DFT results

compound & system & method & remark & electronic energy of reaction [eV] & reaction free energy at 200 °C with each gas at 1 bar [eV] & reaction free energy at 300 °C with each gas at 1 bar [eV] & reaction free energy at 400 °C with each gas at 1 bar [eV] \\
\hline
reaction Ti(CH3)2Cp2(g) + NH3(g) → TiN(s) + 2 CpH(g) + CH3(g) + CH4(g) & - & r2SCAN+rVV10//rev-vdW-DF2 & this method missed its lab check, putting depositions too far uphill & 0.06 & -1.61 & -1.91 & -2.19 \\
reaction Al(C2H5)3(g) + 1/2 [Cu(Me-amd)]2(g) → Cu(s) + Al(Me-amd)(C2H5)2(g) + C2H4(g) + 1/2 H2(g) & Me-amd: N,N'-dimethylacetamidinate & RPBE//rev-vdW-DF2 & this method missed its lab check, putting depositions too far uphill & -0.99 & -1.78 & -1.92 & -2.05 \\
reaction 2 Ni(acac)2(g) + 7/2 [AlCl3]2(g) + 13/2 H2(g) → Ni2Al3(s) + 4 Al(acac)Cl2(g) + 13 HCl(g) & acac: acetylacetonate & r2SCAN+rVV10//rev-vdW-DF2 & this method missed its lab check, putting depositions too far uphill & 5.18 & 1.51 & 0.76 & 0.02 \\
the reaction Pt(PF3)4(g) + 4 H2O2(g) → Pt(s) + 4 POF3(g) + 4 H2O(g) & - & RPBE//rev-vdW-DF2 & this method missed its lab check, putting depositions too far uphill & -13.32 & -15.24 & -15.61 & -15.96 \\
reaction Ni(CH2CHCH2)Cp(g) + SiCl4(g) + 3 H2(g) → NiSi(s) + CpH(g) + CH3CHCH2(g) + 4 HCl(g) & - & optB88-vdW//rev-vdW-DF2 & this method missed its lab check, putting depositions too far uphill & 1.20 & 0.37 & 0.17 & -0.03 \\
reaction Ni(CH2CHCH2)Cp(g) + 77/10 O2(g) → Ni(s) + 37/5 CO2(g) + 3/5 CO(g) + 5 H2(g) & - & r2SCAN+rVV10//rev-vdW-DF2 & this method missed its lab check, putting depositions too far uphill & -30.12 & -32.96 & -33.42 & -33.90 \\
reaction of Mo(C$_6$H$_6$)$_2$ gas with 15 O$_2$ gas to form solid molybdenum, 12 CO$_2$(g) and 6 H$_2$O(g) & - & r2SCAN+rVV10//rev-vdW-DF2 & this method missed its lab check, putting depositions too far uphill & -62.62 & -63.38 & -63.63 & -63.89 \\
overall reaction ZrF$_4$(g) + 4 SiH$_4$(g) = ZrSi$_2$(s) + 2 SiF$_2$(g) + 8 H$_2$(g) & - & rev-vdW-DF2 & this method missed its lab check, putting depositions too far uphill & 1.76 & -1.22 & -1.78 & -2.36 \\
reaction 3 MoO2Cl2(g) + 4 (CH3)2NNH2(g) → MoN(s) + 2 MoOCl3(g) + 4 HCN(g) + 4 CO(g) + 14 H2(g) + 3/2 N2(g) & - & RPBE//rev-vdW-DF2 & this method missed its lab check, putting depositions too far uphill & 11.75 & -3.83 & -6.36 & -8.93 \\
reaction Ru(tmm)(CO)3(g) + 11 H2O(g) → Ru(s) + 7 CO2(g) + 14 H2(g) & tmm: trimethylenemethane & optB88-vdW//rev-vdW-DF2 & this method missed its lab check, putting depositions too far uphill & 3.16 & -3.69 & -4.61 & -5.57 \\
reaction 2 Ni(iPr-dad)2(g) + SiHCl3(g) + 13 H2(g) → Ni2Si(s) + 16 C2H4(g) + 3 HCl(g) + 8 NH3(g) & iPr-dad: 1,4-diisopropyl-1,4-diazabutadiene & r2SCAN+rVV10//rev-vdW-DF2 & this method missed its lab check, putting depositions too far uphill & 6.85 & -2.89 & -5.07 & -7.19 \\
reaction 5 TaI5(g) + 6 NH3(g) → Ta5N6(s) + 9 H2(g) + 25/2 I2(g) & - & r2SCAN+rVV10//rev-vdW-DF2 & this method missed its lab check, putting depositions too far uphill & 9.86 & 2.55 & 1.47 & 0.39 \\